Computed values

rev-vdW-DF2 predicts that Ru(10-15) with adsorbed CH3C(C)C(CH)CH2 has a shortest bond from adsorbate C to surface Ru of 2.06 Å, a shortest bond from adsorbate H to surface Ru of 1.75 Å, a longest C-C bond length within the adsorbate of 1.51 Å and a C-H bond length within the adsorbate of 1.28 Å.